DFT results

compound & symmetry & functional & remark & result \\
\hline
Fm-3m CaO(100) deposited on I4mm BaSrTi2O6(110) [perovskite (100)] & - & r2SCAN+rVV10 & - & work of interfacial separation 1.41 J/m^2; shortest interatomic distance across the interface 2.11 angstrom; interfacial dipole -2.53 eV \\
Pmmn RuB2(110) on P42/mnm SnO2(110), fit 2 & - & r2SCAN+rVV10 with HSE06 band edges & this method failed a lab check: a barrier's change between two metals on one substrate & electron barrier height -0.234 eV; hole barrier height 3.09 eV \\
ZrS2/HfSe2 bilayer & - & HSE06 with r2SCAN's spin-orbit shift & - & calculated Eg(HfSe2) 1.13 eV; calculated Eg(ZrS2) 1.98 eV \\
Pmc21 AlGaN2(100) [wurtzite (11-20)] deposited on Cmc21 Si2N2O(110), lattice match 2 & - & r2SCAN+rVV10 & - & work of interfacial separation 3.59 J/m^2; shortest interatomic distance across the interface 1.73 angstrom; interfacial dipole -0.332 eV \\
Cmcm NaAlF4(010) on Cmce Bi2TeO6(010) & - & r2SCAN+rVV10 with HSE06 band edges & - & VBO (NaAlF4 − Bi2TeO6) -2.53 eV; CBO (NaAlF4 − Bi2TeO6) 3.79 eV \\
Pnnm CaCl2(010) on an I-42m Cu2ZnGeSe4(101) substrate & - & r2SCAN+rVV10 with HSE06 band edges & - & VBO (CaCl2 − Cu2ZnGeSe4) -3.22 eV; CBO (CaCl2 − Cu2ZnGeSe4) 3.03 eV \\
P42/mnm ZnF2(101) deposited on Pmn21 Te2SO7(010), lattice match 3 & - & r2SCAN+rVV10 & - & work of interfacial separation 0.288 J/m^2; shortest interatomic distance across the interface 2.15 angstrom; interfacial dipole 0.743 eV \\
Fm-3m CeO2(111) deposited on Fm-3m BaF2(111) & - & r2SCAN+rVV10 & - & work of interfacial separation 0.461 J/m^2; shortest interatomic distance across the interface 2.30 angstrom; interfacial dipole 0.850 eV \\
TeO3 (tellurium trioxide) & P6322 & HSE06 with spin-orbit coupling where it matters, over all directions & - & electron effective mass 0.26 m_e \\
P21/m HfTe3(001) on R-3c InF3(01-12) & - & r2SCAN+rVV10 with HSE06 band edges & this method failed a lab check: a barrier's change between two metals on one substrate & electron barrier height 0.605 eV; hole barrier height 5.83 eV \\
Fm-3m NaBr(100) on a P-3m1 CaMg2Sb2(10-11) substrate, lattice match 2 & - & r2SCAN+rVV10 with HSE06 band edges & - & VBO (NaBr − CaMg2Sb2) -3.74 eV; CBO (NaBr − CaMg2Sb2) 0.420 eV \\
Fm-3m LiI(110) deposited on I-42d AgInS2(101) & - & r2SCAN+rVV10 & - & work of interfacial separation 0.592 J/m^2; shortest interatomic distance across the interface 2.33 angstrom; interfacial dipole -0.526 eV \\